Simulation summary

B2 NiAl (Pm-3m), Nb substituting for Ni, 1 in 16 by optB88-vdW (remark: doubtful: it includes the strain energy of another functional's geometry) => substitutional energy 2.2 eV
monoclinic Cu$_8$Ni$_3$Pt$_5$ (No. 12), substitutional Pd on the Pt site (site 1 of 3), sublattice concentration 1/15 by HISS => electronic density of states near the Fermi level (within about 0.4 eV) 0.321 states/eV per atom
trigonal GaIn$_5$P$_3$Sb$_3$ (No. 156) by GGA-PBEsol => calculated energy separation between the highest filled and lowest empty states 0.000 eV
Sr3CaRu2O9 (P21/c), Ba substituting for Sr (site 3 of 3), 1 in 12 by MACE-MPA-0 (machine-learned potential) (remark: not the ground state) => substitutional energy 0.2 eV
tetragonal BiMg$_7$Te$_8$ (No. 115), two widely spaced dopants by r²SCAN (remark: doubtful: the cell, or its vacuum, may be too small for this result) => energy of the pair relative to the two isolated defects -0.347 eV
SiS2, (010) film, about 12 Å thick, with Se for the outermost S by HSE => calculated band gap E$_g$ 3.3 eV
rhombohedral BrMo$_3$S$_3$ (No. 148), neutral Br vacancy, 28 atoms per supercell, pure elements as reference by PET-OMat-S (machine-learned potential) => formation energy E$_f$ 2.7 eV
hexagonal Co$_3$FeNi$_3$ (No. 176), (10$\bar{1}$0) facet, 11.3-Å-thick slab by HSE (remark: doubtful: it includes the strain energy of another functional's geometry) => surface energy 1.8 J/m^2
α-Sn (No. 227), Cu substitutional, sublattice concentration 1/32 by DFT-LDA => electronic density of states near the Fermi level (within about 0.4 eV) 0.263 states/eV per atom
rhombohedral CNb$_2$Se$_2$ (No. 166) by HSE06+D3(BJ) => electronic density of states near the Fermi level (within about 0.2 eV) 0.180 states/eV per atom
orthorhombic Co$_2$SiZn (No. 65) by GGA-PBEsol (remark: doubtful: it relaxed to a cell whose proportions differ from the given one's by over 8%) => calculated band gap E$_g$ 0.0 eV
monoclinic S$_5$Se$_5$Sn$_3$Zr$_2$ (No. 8) by rVV10 => volume per atom 25 Å³ per atom